DFT results

hexagonal Ti6VSb2 in P-62m was studied in DFT-LDA, where its near-Fermi-level density of states (DOS, window half-width ≈ 0.4 eV) equals 1.067 states/eV per atom.

Within HSEsol, substitutional Fe on the Al site (next to 6 Al, 1 Co, 1 Cu and 3 Rh) in trigonal RhCoCu2Al6 in P3m1 (1/18 substitution) is found to have a near-Fermi-level density of states (DOS, window half-width ≈ 0.4 eV) of 0.258 states/eV per atom, a spin polarization ratio near the Fermi energy of -25.86 %, a cell spin magnetic moment of 6.68 μB and a highest spin moment of any atom of 3.580 μB.

cubic Ra2IrNiO6 in Fm-3m was studied in DFT (PBEsol) (remark: doubtful: the moment doesn't fit the electron count, so bands are partly filled on this k-mesh), where its near-Fermi-level density of states (DOS, window half-width ≈ 0.4 eV) equals 0.496 states/eV per atom, its spin polarization ratio near the Fermi energy equals -1.64 % and its highest spin moment of any atom equals 1.617 μB.

Within DFT (PBEsol), substitutional Bi on the Ti site in MoSi2-type Ti2Pd in I4/mmm (dopant: Bi, 10%) is found to have a near-Fermi-level density of states (DOS, window half-width ≈ 0.4 eV) of 0.830 states/eV per atom.

Within optB88-vdW, tetragonal VIr2 in I4_1/amd is found to have a near-Fermi-level density of states (DOS, window half-width ≈ 0.4 eV) of 0.860 states/eV per atom, a spin polarization ratio near the Fermi energy of 9.10 % and a highest spin moment of any atom of 0.269 μB.

MgRh2Zn in P4/mmm was studied in HSEsol, where its near-Fermi-level density of states (DOS, window half-width ≈ 0.4 eV) equals 0.381 states/eV per atom.

Within DFT (PBEsol), monoclinic W3Cu2Al4 in C2/m is found to have a near-Fermi-level density of states (DOS, window half-width ≈ 0.4 eV) of 0.614 states/eV per atom.

Within HSE06 hybrid DFT, rhombohedral HfTa2MoC3 in R3m is found to have a near-Fermi-level density of states (DOS, window half-width ≈ 0.4 eV) of 0.170 states/eV per atom.

monoclinic ordered Ta2.5Nb1.5N3 in C2/m was studied in r2SCAN meta-GGA, where its near-Fermi-level density of states (DOS, window half-width ≈ 0.4 eV) equals 0.327 states/eV per atom, its modulus of rigidity (Hill average) equals 167.5 GPa, its Young's modulus E in the Hill approximation equals 427.6 GPa, its Γ-point frequency of the computational cell's topmost phonon branch equals 628.0 1/cm, its mixing energy relative to Nb4N3 and Ta4N3 in the I4/mmm structure equals 9.036 meV atom⁻¹ and its VRH Poisson's ratio equals 0.276.

Within r2SCAN meta-GGA, a neutral Pt interstitial in tetragonal Ca2Pt4ZnSn3 in P-4m2 (calculated in a cell of 30 atoms) is found to have a near-Fermi-level density of states (DOS, window half-width ≈ 0.4 eV) of 0.444 states/eV per atom.

Within r2SCAN meta-GGA, substitutional Na on the Ca site in tetragonal CaHfPd6 in P4/mmm (1/4 substitution) is found to have a near-Fermi-level density of states (DOS, window half-width ≈ 0.4 eV) of 0.596 states/eV per atom.

Within DFT-LDA, tetragonal YZrN2 in P4/mmm is found to have a near-Fermi-level density of states (DOS, window half-width ≈ 0.4 eV) of 0.238 states/eV per atom.

Within r2SCAN-L, a neutral Al monovacancy in tetragonal TiMo2Al2 in P4/mbm (calculated in a cell of 30 atoms) is found to have a near-Fermi-level density of states (DOS, window half-width ≈ 0.4 eV) of 0.476 states/eV per atom.

A neutral Ni-on-Zr antisite (site 3 of 3) in triclinic Zr5Ni2 in P-1 (calculated in a cell of 28 atoms) was studied in HSE06 hybrid DFT, where its near-Fermi-level density of states (DOS, window half-width ≈ 0.4 eV) equals 0.770 states/eV per atom.

Within r2SCAN-L, a neutral Ti monovacancy (11-fold site) in trigonal Ti2Si in P31m (calculated in a cell of 27 atoms) is found to have a near-Fermi-level density of states (DOS, window half-width ≈ 0.4 eV) of 0.867 states/eV per atom.

Within HSE06 hybrid DFT, Mg substituting for In in AgZnIn in P3m1 (1 in 9) (remark: doubtful) is found to have a near-Fermi-level density of states (DOS, window half-width ≈ 0.4 eV) of 0.259 states/eV per atom.

Within DFT (PBEsol), substitutional Zn on the Fe site in tetragonal molybdenum iron boride (Mo2FeB2) in P4/mbm (1/6 substitution) is found to have a near-Fermi-level density of states (DOS, window half-width ≈ 0.4 eV) of 0.557 states/eV per atom, a spin polarization ratio near the Fermi energy of -21.60 %, a cell spin magnetic moment of 8.644 μB and a highest spin moment of any atom of 1.672 μB.

tetragonal Mg2Pt9Sb in P4/mmm was studied in optPBE-vdW, where its near-Fermi-level density of states (DOS, window half-width ≈ 0.4 eV) equals 0.656 states/eV per atom.

A neutral C monovacancy (next to 6 Ti) in trigonal Ti3WAl2C2 in P3m1 (calculated in a cell of 32 atoms) was studied in AM05, where its near-Fermi-level density of states (DOS, window half-width ≈ 0.4 eV) equals 0.489 states/eV per atom.

Within DFT (PBEsol), rhombohedral VRuTe3 in R-3 is found to have a near-Fermi-level density of states (DOS, window half-width ≈ 0.4 eV) of 0.672 states/eV per atom, a spin polarization ratio near the Fermi energy of 42.21 %, a modulus of rigidity (Hill average) of 33.85 GPa, a Young's modulus E in the Hill approximation of 88.59 GPa, a C11 of 110.1 GPa and a C12 of 55.66 GPa.

Within r2SCAN meta-GGA, Ti5O9 in P-1 is found to have a near-Fermi-level density of states (DOS, window half-width ≈ 0.4 eV) of 0.425 states/eV per atom, a spin polarization ratio near the Fermi energy of 59.74 % and a highest spin moment of any atom of 0.459 μB.

Within r2SCAN meta-GGA, monoclinic Ag2Cu4O7F in C2 (well-separated dopants) is found to have a near-Fermi-level density of states (DOS, window half-width ≈ 0.4 eV) of 0.430 states/eV per atom and a pair interaction energy (negative = attractive) of -0.165 eV.

cubic ZrTaV4 in F-43m was studied in r2SCAN-L, where its near-Fermi-level density of states (DOS, window half-width ≈ 0.4 eV) equals 1.708 states/eV per atom.

NiGaSi2O6 in R3 was studied in DFT-LDA, where its near-Fermi-level density of states (DOS, window half-width ≈ 0.4 eV) equals 0.311 states/eV per atom, its spin polarization ratio near the Fermi energy equals -78.92 % and its highest spin moment of any atom equals 1.127 μB.